Calculated properties

We ran PET-OMAD-S (machine-learned potential) on HfGe6C7 (#44) and found that its shear modulus (VRH average) is 96.94 GPa, its aggregate Young's modulus Y (VRH) is 244.2 GPa, its highest zone-center phonon frequency of the computed cell is 747.0 1/cm, its Poisson's ratio (Hill) is 0.259, its longitudinal sound velocity v_l (polycrystalline) is 6.699 km s⁻¹ and its polycrystalline transverse sound velocity is 3.818 km s⁻¹. We ran PET-OMat-S (machine-learned potential) on BaAuSn (#44) and found that its shear modulus (VRH average) is 22.31 GPa, its aggregate Young's modulus Y (VRH) is 56.71 GPa, its Poisson's ratio (Hill) is 0.271, its longitudinal sound velocity v_l (polycrystalline) is 2.922 km s⁻¹, its polycrystalline transverse sound velocity is 1.638 km s⁻¹ and its elastic-constant Debye temperature T_D is 174.4 K. When CoPdPt3Ni4 (#42) is calculated with EAM (force field), the shear modulus (VRH average) is 56.37 GPa, the aggregate Young's modulus Y (VRH) is 154.9 GPa, the highest zone-center phonon frequency of the computed cell is 246.3 1/cm, the ΔH_mix relative to CoPt4Ni4 (I4/mmm) and CoPd4Ni4 (I4/mmm) is 12.34 meV/atom, the Poisson's ratio (Hill) is 0.374 and the longitudinal sound velocity v_l (polycrystalline) is 4.390 km s⁻¹. When delafossite copper indium oxide (#166) is calculated with optPBE-vdW, the shear modulus (VRH average) is 35.67 GPa, the aggregate Young's modulus Y (VRH) is 97.28 GPa, the C11 is 162.9 GPa, the C12 is 67.59 GPa, the C13 is 90.05 GPa and the C33 is 302.2 GPa. When ScRuIn (#107) is calculated with PET-OMat-S (machine-learned potential), the shear modulus (VRH average) is 57.67 GPa, the aggregate Young's modulus Y (VRH) is 147.7 GPa, the C11 is 182.8 GPa, the C12 is 89.36 GPa, the C13 is 85.90 GPa and the C33 is 133.9 GPa. We ran PET-OMat-S (machine-learned potential) on CoCu5Sn6 (#148) and found that its shear modulus (VRH average) is 30.17 GPa, its aggregate Young's modulus Y (VRH) is 80.63 GPa, its C11 is 114.7 GPa, its C12 is 75.30 GPa, its C13 is 57.71 GPa and its C33 is 128.8 GPa. When MgYCu2 (#225) is calculated with SevenNet-l3i5 (machine-learned potential), the shear modulus (VRH average) is 23.79 GPa, the aggregate Young's modulus Y (VRH) is 64.29 GPa, the C11 is 102.6 GPa, the C12 is 56.80 GPa, the C44 is 24.39 GPa and the Poisson's ratio (Hill) is 0.351. When Co4Al5Si (#12) is calculated with PET-OMat-S (machine-learned potential), the shear modulus (VRH average) is 79.57 GPa, the aggregate Young's modulus Y (VRH) is 201.8 GPa, the Poisson's ratio (Hill) is 0.268, the longitudinal sound velocity v_l (polycrystalline) is 7.105 km s⁻¹, the polycrystalline transverse sound velocity is 4.000 km s⁻¹ and the elastic-constant Debye temperature T_D is 559.0 K. When Ca2Ti3PbO10 (#2) is calculated with MACE-MPA-0+D3(BJ) (machine-learned potential), the shear modulus (VRH average) is 44.87 GPa, the aggregate Young's modulus Y (VRH) is 117.8 GPa, the highest zone-center phonon frequency of the computed cell is 804.7 1/cm, the ΔH_mix relative to CaTi2O5 (P-1) and CaPb2O5 (P-1) is 7.269 meV/atom, the Poisson's ratio (Hill) is 0.313 and the longitudinal sound velocity v_l (polycrystalline) is 5.955 km s⁻¹. We ran PET-OMat-S (machine-learned potential) on ZnIn2SeS3 (#8) and found that its shear modulus (VRH average) is 19.89 GPa, its aggregate Young's modulus Y (VRH) is 50.87 GPa, its highest zone-center phonon frequency of the computed cell is 302.6 1/cm, its ΔH_mix relative to ZnIn2Se4 (P-42m) and ZnIn2S4 (P-42m) is 1.838 meV/atom, its Poisson's ratio (Hill) is 0.279 and its longitudinal sound velocity v_l (polycrystalline) is 3.861 km s⁻¹. We ran rev-vdW-DF2 on Ge2TeSe (#123) and found that its shear modulus (VRH average) is 43.61 GPa, its aggregate Young's modulus Y (VRH) is 103.2 GPa and its Poisson's ratio (Hill) is 0.183. When gallium fluoride (GaF3) (#166) is calculated with DFT (PBEsol), the shear modulus (VRH average) is 57.97 GPa, the aggregate Young's modulus Y (VRH) is 149.7 GPa, the C11 is 282.9 GPa, the C12 is 37.87 GPa, the C44 is 33.28 GPa and the elastic-constant Debye temperature T_D is 538.0 K.